compound & symmetry & system & functional & remark & result \\
\hline
L10 PtZn & - & - & TASK & not checked against measurements & Fermi surface area (both spin channels included) 28.6 Å⁻²; mean Fermi velocity v_F 13.6 ×10⁵ m/s; Fermi-level DOS per atom 0.198 states/(eV atom) \\
hexagonal aluminium nitride (AlN) & P6₃mc, hexagonal & growth-type intrinsic stacking fault (I1) on (0001), hole concentration 10×10²⁰ cm⁻³ & HSE06 on r2SCAN geometries & not checked against measurements; the cell has little or no gap & planar fault energy 119 mJ/m² \\
orthorhombic Al₂Ti & Cmmm, orthorhombic & atomic site-swapping disorder, chemical long-range order -0.01 on a scale from 0 for random to 1 for ordered, stationary atoms, mean over directions & PBEsol + Kubo-Greenwood & not checked against measurements; run without spin, though such a defect may be magnetic & residual (zero-temperature) resistivity 145 micro-ohm cm \\
amorphous In-Ga-O with In:Ga = 1:2 & - & O atom (bonded to 1 In and 3 Ga at 1.95 to 2.15 Å), defect-free, melt-quenched sample 1 & r2SCAN with semicore states & such values missed their lab check; a learned potential made the glass & ¹⁷O quadrupolar coupling constant C_Q -1.60 MHz \\